Computed values

cobalt at a Σ7 (321)[-111] symmetrical tilt grain boundary in face-centered cubic iridium, replacing Ir, 1.21 solute atoms per nm² by DFT-PBEsol -> μ(Co solute) 1.35 Bohr magnetons